Calculated properties

HSE06 predicts that C on Ga's site near the interface of Si3N4 on the polar faces of GaN (0.5 Å into the GaN from interface 1, the Ga face, (0001), of GaN against Si3N4) (remark: one site in one model; one charge is only metastable; this method missed its lab check) has a thermodynamic charge transition level ε(+1/0) referenced to the GaN valence band maximum of 3.28 eV.